Simulation summary

The reaction Si-O + H2O → Si-OH + H-O of one molecule with one Si-O bond in amorphous Na2Si2O5 (at one 1.57 Å bond picked for a low transition state, with the attacked Si bonded to 4 O, and the leaving O to 1 Si and 3 Na at angles of 119°, 119° and 120° to the bond) was studied in r²SCAN+rVV10 (remark: not checked against measurements; a learned potential made the glass; other bonds change too; the search is unsure in glasses with a metal), where its energy of the molecule beside the bond before it reacts (relative to the free gas and the empty glass) equals -1.17 eV.